| Compound | Symmetry | System | Functional | Remark | Result |
|---|---|---|---|---|---|
| hafnium (Hf) | P63/mmc | slip by 1/3[1-100] on the (0001) plane, under 2% tensile biaxial strain in the plane | r²SCAN | not checked against measurements; this method probably overstates the magnetism | γus (normal relaxation only) 536 mJ/m²; normalised shear displacement at the peak of the γ-line, out-of-plane relaxation only 0.67; maximum restoring stress, relaxation along the plane normal only 7.16 GPa; GSFE at full slip (normal relaxation only) 372 mJ/m² |
| NiAl | Pm-3m | slip by 1/2[1-11] on (110), under 3% tensile strain along the plane's normal, counting the work against that constant stress | PBEsol on r²SCAN geometries | not checked against measurements; the energy rises all the way to the end | unstable stacking fault energy γ_usf with in-plane relaxation also allowed 656 mJ/m² |